[LDA] BeMg₂ZnSeTe₃ (space group Amm2, orthorhombic) (remark: doubtful: it includes the strain energy of another functional's geometry): formation energy = -0.6 eV per atom
[PET-OMAD-S (machine-learned potential)] Ba2CaTe3 (space group P-3m1): formation energy = -1.7 eV per atom
[LDA] Zn₂HgSe₃ (space group I2₁2₁2₁, orthorhombic): formation energy = -0.4 eV per atom
[r²SCAN+D3(BJ)-ATM] LaLuCu₂O₂Se₂ (space group P4mm, tetragonal): formation energy = -2.2 eV per atom
[PET-OMAD-S (machine-learned potential)] Mo₃AsP₂ (space group R32, rhombohedral): formation energy = -0.6 eV per atom
[LDA] Au₂AlBSe₄ (space group I4̄, tetragonal): formation energy = -0.2 eV per atom
[PBEsol] Al₄PAs₃ (space group R3m, rhombohedral): formation energy = -0.5 eV per atom
[PBEsol] BaCd₂AgZn (space group I4mm, tetragonal): formation energy = -0.2 eV per atom
[MACE-MPA-0 (machine-learned potential)] Be₄ZnCdSe₆ (space group P1, triclinic): formation energy = -0.7 eV per atom
[PBEsol] HfTiIr₂Cu₂Ga₂ (space group P4̄m2, tetragonal): formation energy = -0.5 eV per atom
[r²SCAN] Sn2Zn2Se3Te (space group C2) (remark: doubtful: it relaxed to a cell whose proportions differ from the given one's by over 8%): formation energy = -0.5 eV per atom
[PBEsol+D3(BJ)] Mg2SiGePSb3 (space group P1): formation energy = 0.0 eV per atom
[PBEsol] Cd₆SnO₈ (space group Fm3̄m, cubic): formation energy = -1.2 eV per atom
[PBEsol] Pb₂CaSnTe₄ (space group P2/m, monoclinic): formation energy = -0.7 eV per atom
[rev-vdW-DF2] antimony selenobromide (space group P6₃mc, hexagonal): formation energy = -0.5 eV per atom
[r²SCAN] V₄AlSnC₂ (space group P6̄m2, hexagonal): formation energy = -0.5 eV per atom
[MS2] NaRuF₆ (space group R3̄, rhombohedral) (remark: doubtful: it includes the strain energy of another functional's geometry): formation energy = -2.0 eV per atom
[PBEsol] HfGe (space group Pnma, orthorhombic): formation energy = -0.7 eV per atom
[PBEsol] MgLi2SiSe4 (space group Pmn21): formation energy = -1.0 eV per atom
[PBEsol] Ta₄NbWC₃ (space group P3m1, trigonal): formation energy = -0.6 eV per atom
[HSE06] LiBaN (space group P4₂/mmc, tetragonal) (remark: doubtful: it includes the strain energy of another functional's geometry): formation energy = -0.4 eV per atom
[rVV10] STe₂ (space group Fmmm, orthorhombic): formation energy = 0.1 eV per atom
[PBEsol] Zn2AgB (space group R3m): formation energy = 0.5 eV per atom
[HSE06] Sc₂PtPd (space group P4/mmm, tetragonal): formation energy = -1.2 eV per atom